formula  symmetry  case  theory  remark  result
α-quartz SiO2  No. 154  Ge dopant on a Si site adjacent to an O self-interstitial (Ge_Si–O_i), charge +2, spin 1, about C1 symmetry, nucleus: O with 2 Si at 1.62 Å, 2.93 Å from the atom with the most spin  PBEsol on HSE06 geometries  -  ¹⁷O A_iso -1.77 MHz; anisotropic part b of the ¹⁷O hyperfine interaction (A∥ = a_iso + 2b) -1.20 MHz; nuclear quadrupole coupling constant of ¹⁷O -5.01 MHz; net unpaired spin inside the atomic Voronoi polyhedron 0.013 electrons
monoclinic HfO2  P21/c  vacancy of Hf next to a vacancy of O, charge -3, spin 1/2, on the O site with 3 Hf at a mean 2.08 Å, about C1 symmetry, nucleus: O with 4 Hf at 2.15 to 2.23 Å, 2.23 Å from the atom with the most spin  HSE  -  ¹⁷O A_iso -9.21 MHz; anisotropic part b of the ¹⁷O hyperfine interaction (A∥ = a_iso + 2b) -1.55 MHz; net unpaired spin inside the atomic Voronoi polyhedron 0.012 electrons; local s-channel spin population (PAW-sphere projection) 0.001 electrons; atomic p spin population ρp (PAW sphere) 0.006 electrons
θ-Al2O3  -  N dopant on an O site (N_O), charge 0, spin 1/2, on the O site with 3 Al at a mean 1.79 Å, about Cs symmetry, nucleus: O with 3 Al at 1.75 to 1.88 Å, 2.76 Å from the atom with the most spin, mean of 2 alike  PBEsol on HSE06 geometries  -  ¹⁷O A_iso -0.88 MHz; anisotropic part b of the ¹⁷O hyperfine interaction (A∥ = a_iso + 2b) -3.12 MHz; nuclear quadrupole coupling constant of ¹⁷O 2.69 MHz; net unpaired spin inside the atomic Voronoi polyhedron 0.017 electrons
rutile SnO2  P42/mnm  vacancy of Sn next to interstitial H, charge -2, spin 1/2, about C1 symmetry, nucleus: O with 2 Sn at 2.07 to 2.10 Å, with the most spin  HSE  -  ¹⁷O A_iso -50.0 MHz; anisotropic part b of the ¹⁷O hyperfine interaction (A∥ = a_iso + 2b) -134 MHz; nuclear quadrupole coupling constant of ¹⁷O -14.3 MHz; nuclear quadrupole coupling asymmetry η 0.68; net unpaired spin inside the atomic Voronoi polyhedron 0.915 electrons; local s-channel spin population (PAW-sphere projection) 0.013 electrons
InGaZnO4  No. 10  Ga on the Zn site adjacent to a Zn monovacancy (Ga_Zn–V_Zn), Ga and Zn ordered in rows, charge 0, spin 1/2, about Cs symmetry, nucleus: O with 1 Zn at 2.02 Å and 3 In at 2.15 to 2.19 Å, 2.71 Å from the atom with the most spin  DD-PBE0 on HSE06 geometries  this charge is never the stable one  ¹⁷O A_iso -3.80 MHz; anisotropic part b of the ¹⁷O hyperfine interaction (A∥ = a_iso + 2b) -10.6 MHz; net unpaired spin inside the atomic Voronoi polyhedron 0.057 electrons
m-ZrO2  -  Al dopant on a Zr site (Al_Zr), charge +1, spin 1, about C1 symmetry, nucleus: O with 3 Zr at 2.03 to 2.21 Å, 2.73 Å from the atom with the most spin  HSE  a lower, rearranged state exists  ¹⁷O A_iso -5.18 MHz; anisotropic part b of the ¹⁷O hyperfine interaction (A∥ = a_iso + 2b) -4.09 MHz; nuclear quadrupole coupling constant of ¹⁷O -1.20 MHz; nuclear quadrupole coupling asymmetry η 0.85; net unpaired spin inside the atomic Voronoi polyhedron 0.048 electrons; local s-channel spin population (PAW-sphere projection) 0.002 electrons
bixbyite In2O3  No. 206  In monovacancy (V_In), charge 0, spin 1/2, on the In site with 6 O at a mean 2.19 Å, about C2 symmetry, nucleus: O with 4 In at 2.16 to 2.23 Å, 2.78 Å from the atom with the most spin, mean of 2 alike  PBEsol on HSE06 geometries  -  ¹⁷O A_iso -4.54 MHz; anisotropic part b of the ¹⁷O hyperfine interaction (A∥ = a_iso + 2b) -4.23 MHz; nuclear quadrupole coupling constant of ¹⁷O -1.16 MHz; net unpaired spin inside the atomic Voronoi polyhedron 0.025 electrons
4H-SiC  -  N dopant on a C site adjacent to an O dopant on a C site (N_C–O_C), 4H polytype, charge 0, spin 1/2, on the hexagonal site of C and the quasi-cubic site of C, about Cs symmetry, nucleus: O with 2 Si at 1.66 Å, part of the defect, 2.4 Å from the atom with the most spin  PBEsol on HSE06 geometries  this charge is never the stable one  ¹⁷O A_iso -51.8 MHz; anisotropic part b of the ¹⁷O hyperfine interaction (A∥ = a_iso + 2b) -10.9 MHz; nuclear quadrupole coupling constant of ¹⁷O -4.96 MHz; net unpaired spin inside the atomic Voronoi polyhedron 0.081 electrons
wurtzite ZnO  P63mc  N on O's site next to a vacancy of Zn, charge 0, spin 1/2, about C1 symmetry, nucleus: O with 4 Zn at 1.96 to 2.02 Å, 3.0 Å from the atom with the most spin  r2SCAN on HSE06 geometries  this charge is never the stable one; in a test radical the isotropic part was over 25% off the all-electron value  ¹⁷O A_iso -14.6 MHz; anisotropic part b of the ¹⁷O hyperfine interaction (A∥ = a_iso + 2b) -3.47 MHz
ordered Hf0.5Zr0.5O2  No. 7  oxygen divacancy (V_O–V_O), polar orthorhombic phase, Hf and Zr in alternate (001) planes, charge +1, spin 1/2, on the O site with 1 Hf and 2 Zr at a mean 2.11 Å and the O site with 2 Hf and 2 Zr at a mean 2.19 Å, about C1 symmetry, nucleus: O with 2 Zr at 2.06 to 2.13 Å and 1 Hf at 2.15 Å, 2.13 Å from the atom with the most spin  HSE  -  ¹⁷O A_iso -7.56 MHz; anisotropic part b of the ¹⁷O hyperfine interaction (A∥ = a_iso + 2b) -2.87 MHz; nuclear quadrupole coupling constant of ¹⁷O 0.91 MHz; nuclear quadrupole coupling asymmetry η 0.77; net unpaired spin inside the atomic Voronoi polyhedron 0.042 electrons; local s-channel spin population (PAW-sphere projection) 0.001 electrons
anatase (TiO2)  -  Fe dopant on a Ti site (Fe_Ti), charge +1, spin 3/2, about D2d symmetry, nucleus: O with 1 Fe at 1.85 Å and 2 Ti at 1.98 Å, 1.85 Å from the atom with the most spin, mean of 2 alike  HSE  a lower, rearranged state exists  ¹⁷O A_iso -4.10 MHz; anisotropic part b of the ¹⁷O hyperfine interaction (A∥ = a_iso + 2b) -6.64 MHz; nuclear quadrupole coupling constant of ¹⁷O -5.07 MHz; nuclear quadrupole coupling asymmetry η 0.49; net unpaired spin inside the atomic Voronoi polyhedron 0.011 electrons; local s-channel spin population (PAW-sphere projection) 0.001 electrons
MgO  -  N dopant on an O site (N_O), charge +2, spin 1/2, about C2v symmetry, nucleus: O with 1 N at 1.46 Å and 4 Mg at 1.98 to 2.29 Å, 1.46 Å from the atom with the most spin  DD-PBE0 on HSE06 geometries  this charge is never the stable one  ¹⁷O A_iso -15.7 MHz; anisotropic part b of the ¹⁷O hyperfine interaction (A∥ = a_iso + 2b) -23.6 MHz; nuclear quadrupole coupling constant of ¹⁷O -13.8 MHz; net unpaired spin inside the atomic Voronoi polyhedron 0.117 electrons